Computed values

Experiment gives LaP (Fm-3m) a formation enthalpy of -72.2 kcal/mol (NaCl type). rocksalt lanthanum phosphide was studied in PBE, where its formation energy equals -1.60 eV/atom. Within LDA, hexagonal WReS2Se2 in P-6m2 (ε_biax = +0.8% in the (11-20) plane) is found to have a density of states within about 0.2 eV of the Fermi level of 0.380 states/eV per atom.